{"compound": "(110)-oriented orthorhombic ruthenium diboride surface", "system": "9.7 Å film", "method": "LDA", "work function [eV]": 5.5}
{"compound": "NiAgZn₄", "system": "(100) slab, about 13 Å thick ({001} on the underlying tetragonal axes)", "method": "r²SCAN", "work function [eV]": 3.8}
{"compound": "rhombohedral Ti₂Zr₂MoC₅", "space_group": "R3m", "system": "point defect Hf_Zr (site 1 of 2), 1 in 8", "method": "HSE", "electronic DOS in a window of about ±0.4 eV centered on the Fermi energy [states/eV per atom]": 0.179}
{"compound": "trigonal SnPtS₃Te", "space_group": "P3m1", "system": "neutral point defect v_Te, 24-atom cell, from the pure elements", "method": "vdW-DF", "remark": "doubtful: it relaxed to a cell whose proportions differ from the given one's by over 8%", "energy of formation [eV]": -0.6}